{"compound": "fcc iridium (110) surface with 8.0 oxygen atoms per square nanometer, deposited at random sites and annealed", "system": "ensemble average over 2 supercells, each 125 Å² in surface area", "method": "PBEsol+SOC + Boltzmann transport", "remark": "the same calculation in r2SCAN missed its lab check", "diffuseness 1 - p of electron scattering (share of drift momentum lost, 0 if specular)": 0.570, "added resistivity times thickness per surface of a thick film (averaged over current directions) [μΩ cm nm]": 4.19, "added resistivity times thickness per surface of a thick film (current along [1-10]) [μΩ cm nm]": 3.26, "added resistivity times thickness per surface of a thick film (current along [001]) [μΩ cm nm]": 5.13}